Formula & Space group & Case & Functional & Remark & Electron effective mass m* [mₑ] \\
\hline
carbon diselenide & R$\bar{3}$c & - & r2SCAN+D3(BJ) & - & 1.66 \\
thallium(I) arsenate & P$\bar{4}$3n & - & r²SCAN & doubtful & 0.50 \\
C$_3$H$_7$PO$_2$ & P$\bar{1}$ & pressurized to 4 GPa & rVV10 & doubtful & 2.71 \\
potassium hexaiodotellurate & I4/m & lattice fixed to that of K$_2$TeAt$_6$ & HSE & - & 0.62 \\
zinc antimonate & C2/m & - & GGA-PBEsol & - & 0.20 \\
ordered In$_{0.5}$Al$_{0.5}$P$_{0.5}$As$_{0.5}$ & P3m1 & under uniaxial strain of +1.5% in the [1$\bar{1}$00] direction & HSE & - & 0.15 \\
C$_{18}$H$_{14}$O$_2$S$_2$ & P$\bar{1}$ & pressurized to 4 GPa & OFR2 & doubtful & 0.93 \\
C$_5$Cl$_3$MnO$_5$Sn & P2$_1$/c & +2% (001) biaxial strain & LDA & - & 1.69 \\
TiPdPb & F$\bar{4}$3m & - & r²SCAN & - & 0.92 \\
ordered CuAlS$_{0.5}$Se$_{1.5}$ & P1 & - & GGA-PBEsol & - & 0.14 \\
Mg3P2O8 & Cmce & - & GGA-PBEsol & - & 0.43 \\
C$_8$H$_5$ClN$_4$ & P$\bar{1}$ & -0.5% (001) biaxial strain & rVV10 & - & 1.62 \\
SrBi$_2$O$_4$ & C2/m & pressurized to 1 GPa & LDA & - & 0.44 \\
Cu2ZnTiS4 & I-4 & - & r²SCAN & - & 0.81 \\
C16H10CdN4S4 & C2 & - & r2SCAN+D3(BJ) & doubtful & 2.26 \\
Mo2S2SeTe & P3m1 & -2% biaxial strain in the (0001) plane & r2SCAN+D3(BJ) & - & 0.53 \\